{"compound": "Hf2Pd2In", "space_group": "P42/mnm", "method": "DFT-PBE", "mass per unit volume [g/cc]": 11.80, "energy above the lowest-energy combination of other phases [meV per atom]": -47, "cohesion energy [eV/atom]": 5.14, "density of states at the Fermi energy [per eV per atom]": 0.58}
{"compound": "Ag2Se", "space_group": "P4/nmm", "method": "r²SCAN+D4", "mass per unit volume [g/cc]": 6.93, "experiment": "Ag2Se (α, orthorhombic, P212121): density = 8.25 g/cm³ (pycnometric)"}
{"compound": "NdAuSn", "space_group": "P63mc", "method": "DFT-PBE", "mass per unit volume [g/cc]": 10.02, "energy above the lowest-energy combination of other phases [meV per atom]": 11, "density of states at the Fermi energy [per eV per atom]": 0.17}
{"compound": "Hg2Au3Sc3S8", "space_group": "R-3m", "method": "r²SCAN+rVV10", "mass per unit volume [g/cc]": 6.15, "energy above the lowest-energy combination of other phases [meV per atom]": 110, "cohesion energy [eV/atom]": 4.15}
{"compound": "Ti2ReTc", "space_group": "Fm-3m", "method": "DFT (r2SCAN)", "mass per unit volume [g/cc]": 10.61, "energy above the lowest-energy combination of other phases [meV per atom]": 27, "cohesion energy [eV/atom]": 6.27, "density of states at the Fermi energy [per eV per atom]": 0.71}
{"compound": "ScAlSi", "space_group": "Cmcm", "system": "spin polarization neglected", "method": "DFT (r2SCAN)", "mass per unit volume [g/cc]": 3.18, "cohesion energy [eV/atom]": 4.57, "density of states at the Fermi energy [per eV per atom]": 0.35}
{"compound": "Tm3NiGe4", "space_group": "R3", "method": "DFT-PBE", "mass per unit volume [g/cc]": 8.62, "density of states at the Fermi energy [per eV per atom]": 0.58}
{"compound": "La2MoO6", "space_group": "P31m", "method": "DFT (r2SCAN)", "mass per unit volume [g/cc]": 5.02, "energy above the lowest-energy combination of other phases [meV per atom]": 376, "cohesion energy [eV/atom]": 6.20}